Computed values

Cd3Hg4ZnS8 (Pm), neutral S vacancy (site 3 of 8), 32-atom cell, from the pure elements | DFT-LDA (remark: doubtful: it includes the strain energy of another functional's geometry) | E_form 2.66 eV
tetragonal HfTa5Mo4(1 1 0) (No. 123), 9.1-Å-thick slab | r²SCAN | vacuum work function 4.59 eV
tetragonal FeSi2 (No. 123), substitutional manganese impurity at the silicon site, 1 out of 16 | PBEsol+DMFT | highest long-lived on-site d-electron moment in the paramagnetic (PM) phase 3.185 μ_B | largest unscreened (instantaneous) d-shell local moment 3.409 μ_B
cubic BaOs4Sb12 (No. 204), neutral vacant antimony site, 34-atom host supercell, chemical potentials taken from the elemental phases | r²SCAN | E_form 2.64 eV